{"formula": "diffusion of N along the Σ3 (111) symmetric tilt grain boundary with a [1-10] tilt axis in bcc Ta", "xc": "r²SCAN", "remark": "this method missed its lab check", "relative stability of substitutional N (energy above the lowest-energy N state there) [eV]": 0.98, "relative stability of the N interstitial (energy above the lowest-energy N state there) [eV]": 0.00}
{"formula": "N diffusion along the Σ19 (116)[1-10] symmetric tilt grain boundary in bcc Mo", "xc": "RPBE", "remark": "the same calculation in r2SCAN missed its lab check", "relative stability of substitutional N (energy above the lowest-energy N state there) [eV]": 0.82, "relative stability of the N interstitial (energy above the lowest-energy N state there) [eV]": 0.00}
{"formula": "N diffusion along the coincidence interface of Rh(111) with TiN(001)", "case": "periodic interface cell with 16:11 surface cells, 4.3° between the lattices, TiN strain 2.4% × -0.8%", "xc": "GGA-PBEsol", "remark": "the same calculation in r2SCAN missed its lab check; an idealized interface", "relative stability of substitutional N (energy above the lowest-energy N state there) [eV]": 0.99, "relative stability of the N interstitial (energy above the lowest-energy N state there) [eV]": 0.00}
{"formula": "N diffusion along the Σ5(210)[001] symmetric tilt GB in bcc W", "xc": "RPBE", "remark": "the same calculation in r2SCAN missed its lab check", "relative stability of substitutional N (energy above the lowest-energy N state there) [eV]": 0.87, "relative stability of the N interstitial (energy above the lowest-energy N state there) [eV]": 0.00}